Q: What does r2SCAN+rVV10 with HSE06 band edges give for a film of orthorhombic Cu2SnTe3 (101) on tetragonal HfO2 (101) (remark: this method failed a lab check: a barrier's change between two metals on one substrate)?
A: The electron barrier is 2.00 eV and the hole barrier is 4.30 eV.

Q: What does r2SCAN+rVV10 with HSE06 band edges give for R-3m KPrS2(10-14) on P42/mnm SnO2(101) (remark: 4f levels left out)?
A: The valence offset (film less substrate) is 1.62 eV and the conduction offset (film less substrate) is 1.84 eV.

Task: estimate the r2SCAN+rVV10 with HSE06 band edges result for a film of hexagonal Zr (0001) on tetragonal Cu2ZnSnSe4 (100) (remark: this method failed a lab check: a barrier's change between two metals on one substrate).
Answer: electron barrier 0.424 eV and hole barrier 0.339 eV

Task: estimate the r2SCAN+rVV10 result for a hexagonal AlTi4N3 (0001)/orthorhombic ZrO2 (100) junction, coincidence cell 4 (remark: this method failed a lab check: work of separation).
Answer: work of separation 2.88 J/m²